Calculated properties

1. BaZn$_2$Al$_5$ (010) surface (space group No. 71), t$_{film}$ = 11.0 Å: r²SCAN surface energy per unit area 0.88 J m-2
2. rock-salt GaN, point defect Mo$_\text{Ga}$, on 1 of 27 sublattice sites: HISS calculated energy gap between occupied and unoccupied states 1.923 eV, net spin magnetization integrated over the cell 3 μ_B, largest on-site spin moment 1.974 μ_B
3. LaZnIn (space group No. 186), point defect Ag$_\text{In}$, on 1 of 8 sublattice sites: vdW-DF2 electronic density of states near the Fermi level (within about 0.4 eV) 0.581 states/eV per atom
4. LaIr$_2$Ga$_2$ (space group No. 139): r2SCAN-L electronic density of states near the Fermi level (within about 0.4 eV) 0.459 states/eV per atom
5. Ag4Cu (space group P4/nmm), (100) surface, 4.3 Å film: HSE12 electronic density of states near the Fermi level (within about 0.2 eV) 0.242 states/eV per atom
6. Y$_3$PS$_2$ (space group No. 164): MS-B86bl electronic density of states near the Fermi level (within about 0.4 eV) 0.351 states/eV per atom
7. Pb$_2$SSe (space group No. 65), point defect Sn$_\text{Pb}$ (next to 2 S and 4 Se), 12.5% Sn doping: optB88-vdW calculated energy gap between occupied and unoccupied states 0.170 eV
8. Ba$_3$Y$_4$O$_9$ (space group No. 146), point defect Eu$_\text{Y}$ (site 2 of 4), on 1 of 8 sublattice sites: r²SCAN net spin magnetization integrated over the cell 6 μ_B, largest on-site spin moment 6.047 μ_B
9. Ti$_2$TaAlC$_2$ (space group No. 164): GGA-PBEsol compression modulus 187 GPa
10. Ba$_3$LaO$_4$ (100) surface (space group No. 139), t$_{film}$ = 5.4 Å: r2SCAN+D4 vacuum work function 2.63 eV
11. KAgF5 (space group C2/m): r²SCAN E$_{form}$ -1.68 eV atom⁻¹
12. Ag$_3$SiTe$_4$ (100) surface (space group No. 121), t$_{film}$ = 6.2 Å: GGA-PBEsol electronic density of states near the Fermi level (within about 0.2 eV) 0.616 states/eV per atom